DFT results

HSE gives polar orthorhombic ZrO2 (space group Pca2_1) with 3.12% of the cations replaced by La and 1.56% of the anions replaced by F (zero pressure, one Zr31LaO63F SQS) (remark: not checked against measurements) a Hill-averaged bulk modulus of 201 GPa and a Hill average of the shear modulus, μH of 104 GPa.